Computed values

formula & space group & system & method & result & expt. \\
\hline
β-oxygen & R-3m & biaxially strained by -2% in the (0001) plane & rVV10 & largest on-site spin moment 0.646 Bohr magnetons; strain energy Es 0.521 meV atom⁻¹; half-trace of the in-plane stress tensor (compression negative) -0.255 GPa & - \\
NaCuCdS2 & P3m1 & at 3 GPa & r²SCAN+rVV10 & average volume per atom 18.7 Å^3/atom & - \\
cesium gold germanide (Cs3AuGe4) & Pmmn & biaxially strained by +2.4% in the (001) plane & DFT (PBEsol) & strain energy Es 3.586 meV atom⁻¹; half-trace of the in-plane stress tensor (compression negative) 0.731 GPa & - \\
intermetallic ZrTi6Sn4 & R-3m & - & r2SCAN meta-GGA & D(E) averaged from about 0.4 eV below to about 0.4 eV above EF 0.988 states/eV per atom & - \\
C52H46Se4 & P-1 & - & sX-LDA & computed band gap 2.35 eV & - \\
NbNiPd & Pmmn & - & HSE06 hybrid DFT & D(E) averaged from about 0.4 eV below to about 0.4 eV above EF 0.474 states/eV per atom & - \\
intermetallic TiPdPb & F-43m & - & HSE06 hybrid DFT & B0 124 GPa & - \\
intermetallic Lu2IrCo & P4/mmm & at 5 gigapascals & LAK & total magnetic moment per atom 0.13 Bohr magnetons per atom & - \\
rock-salt calcium oxide & Fm-3m & - & HSE06 hybrid DFT & lattice constant a 4.798 angstrom; theoretical density 3.372 g/cc; mean nearest-neighbour (NN) spacing 2.399 angstrom; d_min(Ca–first shell) 2.399 angstrom; longest Ca bond length in the first coordination shell 2.399 angstrom & a = 4.811 Å, density = 3.345 g/cm³ (lime, periclase group) \\
beta-gallium(II) sulfide & - & - & HSE06+D3 & computed minimum vertical band gap 2.811 eV; hole conductivity effective mass (directional harmonic mean) 0.538 mₑ & smallest direct gap = 3.1 eV (hexagonal layered) \\
hafnium tin nitride (Hf5SnN8) & F-43m & - & DFT (PBEsol) & hole conductivity effective mass (directional harmonic mean) 0.557 mₑ; G_VRH 100.4 GPa; Young's modulus E in the Hill approximation 261.1 GPa; C11 320.0 GPa; C12 166.4 GPa & - \\
Zn2Ge2PAs3 & P1 & uniaxial strain ∥ [100]: +2% & r2SCAN meta-GGA & computed band gap 0.00 eV & - \\
barium palladium platinum oxide (BaPdPt2O6) & Cmmm & - & DFT (PBEsol) & B0 183 GPa & - \\
copper molybdenum selenide (Cu2MoSe4) & I-42m & [100]–[001] shear strain: +2.4% & rev-vdW-DF2 & absorption edge at α = 10 μm⁻¹ 1.446 eV; reflectance R at λ = 589 nm 40.03 %; refractive index n (λ = 589 nm) 3.784; 589 nm extinction coefficient 1.535; refractive index n (λ = 193 nm) 2.125; 193 nm extinction coefficient 1.446 & - \\
intermetallic Co4Ni3Ru & P2/m & - & DFT (PBEsol) & theoretical density 9.817 g/cc; mean nearest-neighbour (NN) spacing 2.437 angstrom; lattice constant a 4.343 angstrom; cell length b 2.466 angstrom; length of lattice vector c 8.206 angstrom; lattice parameter β (conventional cell) 99.25 degrees & - \\
intermetallic FeAu8 & I4/mmm & - & OFR2 & total magnetic moment per atom 0.35 Bohr magnetons per atom & - \\